Calculated properties

The reaction O-H* + SiH2Me2 → O-SiHMe2* + H2 (first ligand exchange) on hydroxylated m-HfO₂(1̄11) with 2.3 terminal and 2.3 bridging OH per nm² (lateral cell size 1.31 nm²) was studied in transition-state theory on rev-vdW-DF2//r²SCAN+rVV10 (remark: r2SCAN+rVV10 missed its lab check on barriers; a higher saddle may lie on the way; other bonds change too), where its common logarithm of the reaction rate in s⁻¹ per open site under 1 Torr of reactant gas at 100 °C equals -1.0, its common logarithm of the reaction rate in s⁻¹ per open site under 1 Torr of reactant gas at 200 °C equals -0.6, its common logarithm of the reaction rate in s⁻¹ per open site under 1 Torr of reactant gas at 300 °C equals -0.3, its common logarithm of the reaction rate in s⁻¹ per open site under 1 Torr of reactant gas at 400 °C equals -0.1, its log10 of the rate constant (s⁻¹) for reaction from the adsorbed state at 100 °C equals 3.1 and its log10 of the rate constant (s⁻¹) for reaction from the adsorbed state at 200 °C equals 5.1.
Within PBEsol, the band of the N-H stretch of NH bonded to two Si (one mode per cell) at the reacting site after the step N-H* + B2H6 → N-B2H5* + H2 on NH₂/NH-terminated β-Si₃N₄(0001) (6.0 NH₂ nm⁻², 6.0 NH nm⁻²) (A_cell = 1.5 nm²) (remark: such values missed their lab check in r2SCAN+rVV10; the product may have lower forms) is found to have a harmonic frequency of 3395 cm-1.
Ge(Ir) in iridium monosilicide in #62 was studied in optB86b-vdW on r²SCAN geometries (remark: not checked against measurements), where its heat of solution of germanium (references: bulk Ge and bulk Ir) equals 1.84 eV.
Ge–Si bond oxidation in GeH₂F-SiH₃ (SiGe cluster model) by aqueous H₂O₂ (reactants plus 3 explicit H2O, etchant conc. 1 M, multistep oxidative route) was studied in ωB97M-V/SMD//B3LYP-D4 (remark: this method missed its lab check), where its electronic complexation energy (reactant complex minus separated reactants) equals -28.6 kJ/mol, its electronic energy of the first saddle point (Si–O bond making with H transfer) relative to the separated-reactant asymptote equals 26.8 kJ/mol, its ΔE_elec(IM), bond not yet cleaved, referenced to separated reactants equals 27.7 kJ/mol, its electronic energy of the second transition state relative to the separated reactants (Ge-O forms, Ge-Si breaks and O-O breaks) equals 65.1 kJ/mol and its relative electronic energy of the product complex (separated reactants set to zero) equals -484.7 kJ/mol.
Within r²SCAN+rVV10, a surface O atom (bonded to H and Si, and to Al of the adsorbate; 0.2 Å above the adsorbate-free surface's top heavy atom) beside intact adsorbed Al(tBu)3 on (101)-oriented α-cristobalite SiO₂ with a single-silanol surface concentration of 4.9 × 10¹⁴ cm⁻² (θ = 0.61 nm⁻²) is found to have an oxygen–hydrogen bond length of 0.98 Å, an oxygen–silicon bond length of 1.66 Å and an O–Al(ads) bond length of 2.03 Å.
Within r²SCAN, an O atom (of a hydroxyl; neighbours In at 2.17 Å (which has 5 O), In at 2.19 Å (6 O); H at 0.979 Å; 0.98 Å from the defect) at an O vacancy holding two H (charge +2; as one H on metal and a hydroxyl; the missing O was bonded to 2 Ga; nearest metals Ga at 1.8 Å, Ga at 2.0 Å, Ga at 2.7 Å, In at 3.3 Å and In at 3.5 Å) in amorphous In-Ga oxide (In:Ga = 1:2) (remark: not checked against measurements; a learned potential made the glass; without the cell's charged background, about 0.2 eV higher per unit of positive charge; with the core hole its sign may differ) is found to have an O 1s binding energy shift without final-state effects, relative to the O average in the defect-free film of 0.63 eV and an initial-state O 1s core-level binding energy shift relative to the same atom in the defect-free structure of 0.79 eV.
the aqueous equilibrium [La(C5H7O2)(H2O)7]²⁺ ⇌ [La(C5H7O2)(OH)(H2O)4]⁺ + 2 H2O + H⁺ (ligand, in any protonation state: acetylacetonate) was studied in ωB97M-V/SMD//B3LYP-D4 with no outer waters and a literature proton hydration energy (remark: this method missed its lab check; the method's mean absolute error on like measurements is 4.1 log units), where its dissociation constant (pKa, 25 °C) equals 11.5 and its standard Gibbs free energy of reaction at 25 °C equals 65.8 kJ/mol.
Within HSE06, a Li(Zn)-V(Se) pair in sphalerite zinc selenide (charge-state-specific ground-state geometry) (remark: not checked against measurements) is found to have a trap level Et − Ev (+/-) of 1.84 eV, a pressure coefficient of the (+1/-1) transition level relative to the valence band maximum of -112 meV/GPa and a pressure coefficient of EC − ε(+1/-1) of 184 meV/GPa.
An O atom (bonded to 2 In and 2 Zn; 2.87 Å from the defect) at interstitial H (charge -1; as a hydroxyl; nearest metals Zn at 2.5 Å, Zn at 2.6 Å, In at 2.7 Å, In at 2.8 Å and In at 2.9 Å) in amorphous In-Zn-O with In:Zn = 2:1 was studied in LAK on r²SCAN geometries (remark: such values missed their lab check; a learned potential made the glass; metals trap two of the electrons, and in HSE06 such forms are almost never as stable as charge +1; includes a lasting rearrangement of the glass), where its ¹⁷O quadrupolar coupling constant C_Q equals 2.04 MHz.
A Zn atom (bonded to 3 O; 3.52 Å from the defect) at an O vacancy holding two H (charge +2; as one H on metal and a hydroxyl; the missing O was bonded to 4 Zn; nearest metals Zn at 1.9 Å, Zn at 1.9 Å, Zn at 2.3 Å, Zn at 2.9 Å and Zn at 3.1 Å) in amorphous Ga-Zn oxide (Ga:Zn = 1:5) was studied in HSE06 on r²SCAN geometries (remark: such values missed their lab check; a learned potential made the glass), where its ⁶⁷Zn quadrupole coupling constant (C_Q) equals 52.7 MHz.
Within HSE06 on r²SCAN+rVV10 geometries, a bilayer of WSiGeN4 (N-Ge-N-W-N-Si-N from the bottom) on WSiGeN4 (N-Si-N-W-N-Ge-N from the bottom) in AbBcBbA CbBaBbC stacking (anion positions in capital letters, lowest atomic plane first) (remark: not checked against measurements) is found to have a theoretical band-gap energy of 2.12 eV.
An In(Si)-Se(Si) pair in silicon-I (charge 0, spin 1/2, about C3v symmetry, nucleus: Si with 4 Si at 2.35 to 2.36 Å, 5.82 Å from the atom with the most spin, mean of 3 alike) was studied in PBEsol on HSE06 geometries (remark: probably depends on the cell's size; the isotropic part lacks core polarization), where its A_iso(²⁹Si) equals -19.0 MHz and its A_dip(²⁹Si) (A∥ = A_iso + 2A_dip) equals -0.28 MHz.
the reaction Ni(Cp)* → Ni* + (Cp)* on Ni/Si-terminated NiSi(010) (axes b < a < c) was studied in r²SCAN+rVV10//rev-vdW-DF2 (remark: the same calculation in rev-vdW-DF2 missed its lab check), where its forward activation barrier from the adsorbed reactant equals 0.82 eV.
Within RPBE//r²SCAN+rVV10, the etch step (*Si)2GeH2 → the surface without it + GeH2(g) (GeH2 leaving; once the site has reacted with 1 H2) on (100)-oriented Si₀.₅Ge₀.₅ with a 2×1 surface whose dimer atoms each carry one H (at the Ge that starts bonded to H at 1.53, H at 1.54, Si at 2.39 and Si at 2.40 Å, whose 2.40 Å bond breaks, whose 2.39 Å bond breaks, 1.22 nm² cell) (remark: r2SCAN+rVV10 missed its lab check on desorption; one random arrangement of the alloy) is found to have a reaction energy (products separated) of 3.25 eV.
Pᵢ in titanium disilicide in #63 (metastable kick-out configuration, P on an Si site with the Si atom pushed out, 3 Si and 4 Ti neighbours, Si relaxed off-lattice, 0.38 Å from nearest ideal Si site) was studied in r²SCAN, where its closest P-Si contact equals 2.23 Å and its closest P-Ti contact equals 2.42 Å.
Ag(Al) in sapphire (alumina) (charge 0, spin 1, about C3 symmetry, nucleus: Al with 6 O at 1.82 to 1.99 Å, 3.25 Å from the atom with the most spin, mean of 3 alike) was studied in DD-PBE0 on HSE06 geometries, where its Voronoi spin population of the atom equals 0.000 electrons.
Within r²SCAN on r²SCAN+rVV10 geometries, a surface Ru atom (bonded to H and 9 Ru, and to Al of the adsorbate; level with the adsorbate-free surface's top heavy atom; one of 3 alike) beside intact adsorbed AlH3(NMe3) on pristine Ru(0001) (θ = 0.99 nm⁻²) is found to have a ground-state Bader charge of Ru of -0.24 e and a Bader charge of Ru with the core hole (hole charge included) of -0.50 e.
Within B3LYP-D4/C-PCM, the second transition state in the aqueous cleavage of the W-N bond of WO2(OH)-NHWO2OH (a cluster model of the oxidised surface of a nitride of W) by HF with H3O⁺ (3 further explicit waters, etchant at 1 mol/L, its parts already together, a path on which the metal first binds the new group; at this point: W-N breaks) is found to have a W–N(leaving group) distance of 2.940 Å and an imaginary frequency magnitude of 44 cm-1.
A Si atom (in SiH; bonded to H, and to 4 Ta of the surface) of the adsorbed product of the step SiH3* → SiH2* + H* (earlier: SiH4 dissociates at its bond to H) on pristine Ta(110) (θ = 0.81 nm⁻²) was studied in r²SCAN+rVV10 (remark: the product may have lower forms), where its silicon–hydrogen bond length equals 1.49 Å, its distance from Si to the nearest surface Ta atom equals 2.50 Å, its longest Si–Ta bond length to the surface equals 3.00 Å and its height above the topmost non-hydrogen atom of the adsorbate-free surface equals 1.8 Å.
Within PBE0-D3(BJ)/SMD//B3LYP-D4, aqueous Si-C bond scission in Si(OH)₂F-CH₃ (low-k OSG cluster model) by 2 HF (3 additional explicit water molecules, 1 M preassociated etchant, associative pathway) (remark: this method missed its lab check; the change with temperature is unreliable; B3LYP-D4 and ωB97M-V disagree, so the saddle may be misplaced) is found to have a log10 of the per-bond transition state theory rate in s⁻¹ at 80 °C with 1 M preformed etchant complex of -10.0.
P on Te's site next to a vacancy of Cd in zinc-blende CdTe in F-43m (charge -2, C3v symmetry, local vibrational mode: the highest of 2, 2-fold degenerate) was studied in PBEsol at r²SCAN's lattice, where its ω_harm (64-site cell, 1 k-point) equals 295 cm-1.
Within r²SCAN, Cd(Zr) in monoclinic zirconia in #14 (spin magnetic moments of 1 and 0 μB in charge states +1 and 0, respectively) (remark: the same atoms are lower as another defect; from an extrapolated curve; such values missed their lab check) is found to have an E_rel (q = +1, from the q = 0 geometry) of 0.64 eV and a S (q = +1, from the q = 0 geometry) of 16.
The removal of one surface atom as Ir(g) on initially unpassivated iridium (111) surface with oxygen adsorbed to an areal density of 1.3 atoms/nm² (A = 0.76 nm² per surface cell) was studied in RPBE//r²SCAN+rVV10 (remark: not checked against measurements; an upper bound), where its E_removal (easiest site found, any ligands from the surface) equals 7.74 eV.
A Ca(Y)-Hf(Y) pair in cubic yttrium oxide (charge +1, spin 1/2, on the Y site with 6 O at a mean 2.28 Å and the Y site with 6 O at a mean 2.28 Å, about C1 symmetry, nucleus: O with 4 Y at 2.26 to 2.35 Å, 2.83 Å from the atom with the most spin) was studied in r²SCAN on HSE06 geometries (remark: in a test radical the isotropic part was over 25% off the all-electron value), where its a_iso(¹⁷O) equals -12.6 MHz and its axial component of the ¹⁷O hyperfine tensor, (A∥ − A_iso)/2 equals -14.8 MHz.